At the PET-OMat-S (machine-learned potential) level, trigonal CsRbHg<sub>2</sub>SbP (P-3m1) shows a volume per atom of 36.9 A^3/atom.

According to r2SCAN, monoclinic Pb<sub>5</sub>ZnSe<sub>6</sub> (C2/m) has a volume per atom of 28.2 A^3/atom.